First-principles data

- GaPSe3S in P1: r2SCAN+rVV10 and r2SCAN longitudinal piezoelectric e constant maximised over direction 0.10 C/m², piezoelectric coefficient d_33 maximized over crystal orientation 2.2 pC/N, maximum shear piezoelectric coefficient d 7.2 pC/N, hydrostatic charge coefficient d_h (absolute value) 2.2 pC/N, piezoelectric voltage constant g_33 maximized over crystal orientation 28.7 mV m/N, max. thickness-mode k² 0.2 %
- CaBi2PdO6 in R3: r2SCAN meta-GGA longitudinal piezoelectric e constant maximised over direction 4.72 C/m², hydrostatic charge coefficient d_h (absolute value) 20.6 pC/N, piezoelectric voltage constant g_33 maximized over crystal orientation 113 mV m/N, max. thickness-mode k² 29.1 %, maximum thickness-shear electromechanical coupling coefficient k² 62.5 %, maximum e_31,f 7.78 C/m²
- CaMg2BiP in P3m1: r2SCAN+rVV10 and r2SCAN longitudinal piezoelectric e constant maximised over direction 0.16 C/m², piezoelectric coefficient d_33 maximized over crystal orientation 2.2 pC/N, maximum shear piezoelectric coefficient d 4.0 pC/N, hydrostatic charge coefficient d_h (absolute value) 0.7 pC/N, piezoelectric voltage constant g_33 maximized over crystal orientation 16.2 mV m/N, max. thickness-mode k² 0.2 %
- ordered Mg0.2Cd0.8Te in I-4m2: r2SCAN+rVV10 and r2SCAN longitudinal piezoelectric e constant maximised over direction 0.12 C/m², piezoelectric coefficient d_33 maximized over crystal orientation 3.1 pC/N, maximum shear piezoelectric coefficient d 5.7 pC/N, hydrostatic charge coefficient d_h (absolute value) 0.0 pC/N, piezoelectric voltage constant g_33 maximized over crystal orientation 36.1 mV m/N, max. thickness-mode k² 0.2 %
- Ag2WSe4 in I-42m: r2SCAN+rVV10 and r2SCAN longitudinal piezoelectric e constant maximised over direction 0.05 C/m², piezoelectric coefficient d_33 maximized over crystal orientation 1.7 pC/N, maximum shear piezoelectric coefficient d 4.4 pC/N, hydrostatic charge coefficient d_h (absolute value) 0.0 pC/N, piezoelectric voltage constant g_33 maximized over crystal orientation 26.6 mV m/N, max. thickness-mode k² 0.1 %
- Ca3Ga3SbSi2O14 in P321: r2SCAN meta-GGA longitudinal piezoelectric e constant maximised over direction 0.32 C/m², piezoelectric coefficient d_33 maximized over crystal orientation 4.5 pC/N, maximum shear piezoelectric coefficient d 34.2 pC/N, hydrostatic charge coefficient d_h (absolute value) 0.0 pC/N, piezoelectric voltage constant g_33 maximized over crystal orientation 20.4 mV m/N, max. thickness-mode k² 0.3 %
- Ca2W3O8 in Cm: r2SCAN+U longitudinal piezoelectric e constant maximised over direction 0.80 C/m², piezoelectric coefficient d_33 maximized over crystal orientation 6.3 pC/N, maximum shear piezoelectric coefficient d 10.3 pC/N, hydrostatic charge coefficient d_h (absolute value) 0.8 pC/N, piezoelectric voltage constant g_33 maximized over crystal orientation 56.5 mV m/N, max. thickness-mode k² 2.6 %
- P2TeSe6 in R3: r2SCAN+rVV10 and r2SCAN longitudinal piezoelectric e constant maximised over direction 0.56 C/m², piezoelectric coefficient d_33 maximized over crystal orientation 25.5 pC/N, maximum shear piezoelectric coefficient d 61.2 pC/N, hydrostatic charge coefficient d_h (absolute value) 3.7 pC/N, piezoelectric voltage constant g_33 maximized over crystal orientation 94.8 mV m/N, max. thickness-mode k² 2.2 %
- BaPdIrO6 in P312: r2SCAN and HSE06 longitudinal piezoelectric e constant maximised over direction 0.17 C/m², piezoelectric coefficient d_33 maximized over crystal orientation 3.2 pC/N, maximum shear piezoelectric coefficient d 7.6 pC/N, hydrostatic charge coefficient d_h (absolute value) 0.0 pC/N, piezoelectric voltage constant g_33 maximized over crystal orientation 22.9 mV m/N, max. thickness-mode k² 0.1 %
- Cu2FeSnS4 in I-42m: r2SCAN and PBEsol+U longitudinal piezoelectric e constant maximised over direction 0.09 C/m², piezoelectric coefficient d_33 maximized over crystal orientation 1.0 pC/N, maximum shear piezoelectric coefficient d 2.1 pC/N, hydrostatic charge coefficient d_h (absolute value) 0.0 pC/N, piezoelectric voltage constant g_33 maximized over crystal orientation 8.6 mV m/N, max. thickness-mode k² 0.0 %
- RbCu2VS4 in Ama2: r2SCAN meta-GGA longitudinal piezoelectric e constant maximised over direction 0.21 C/m², piezoelectric coefficient d_33 maximized over crystal orientation 7.7 pC/N, maximum shear piezoelectric coefficient d 17.9 pC/N, hydrostatic charge coefficient d_h (absolute value) 1.6 pC/N, piezoelectric voltage constant g_33 maximized over crystal orientation 97.1 mV m/N, max. thickness-mode k² 1.3 %
- AgCrTiS4 in Cm: r2SCAN and PBEsol+U longitudinal piezoelectric e constant maximised over direction 1.27 C/m², hydrostatic charge coefficient d_h (absolute value) 4.6 pC/N, max. thickness-mode k² 1.7 %, maximum e_31,f 2.20 C/m², largest piezoelectric energy harvesting (PEH) figure of merit 5.2 GPa
- 3R-ZrCl2: r2SCAN+rVV10 and r2SCAN longitudinal piezoelectric e constant maximised over direction 0.04 C/m², piezoelectric coefficient d_33 maximized over crystal orientation 0.5 pC/N, maximum shear piezoelectric coefficient d 0.9 pC/N, hydrostatic charge coefficient d_h (absolute value) 0.5 pC/N, piezoelectric voltage constant g_33 maximized over crystal orientation 13.3 mV m/N, max. thickness-mode k² 0.0 %
- Ag3Ga2AlSe6 in I-4: r2SCAN meta-GGA longitudinal piezoelectric e constant maximised over direction 0.23 C/m², piezoelectric coefficient d_33 maximized over crystal orientation 5.4 pC/N, maximum shear piezoelectric coefficient d 13.5 pC/N, hydrostatic charge coefficient d_h (absolute value) 0.0 pC/N, piezoelectric voltage constant g_33 maximized over crystal orientation 60.9 mV m/N, max. thickness-mode k² 0.6 %
- CaMnTi2O6 in P42mc: r2SCAN+U and HSE06 longitudinal piezoelectric e constant maximised over direction 4.73 C/m², piezoelectric coefficient d_33 maximized over crystal orientation 22.9 pC/N, maximum shear piezoelectric coefficient d 21.0 pC/N, hydrostatic charge coefficient d_h (absolute value) 12.0 pC/N, piezoelectric voltage constant g_33 maximized over crystal orientation 47.5 mV m/N, max. thickness-mode k² 18.4 %
- CaLaCrSnO6 in Pc: r2SCAN+U and HSE06 longitudinal piezoelectric e constant maximised over direction 0.12 C/m², piezoelectric coefficient d_33 maximized over crystal orientation 1.0 pC/N, maximum shear piezoelectric coefficient d 1.5 pC/N, hydrostatic charge coefficient d_h (absolute value) 0.4 pC/N, piezoelectric voltage constant g_33 maximized over crystal orientation 6.7 mV m/N, max. thickness-mode k² 0.0 %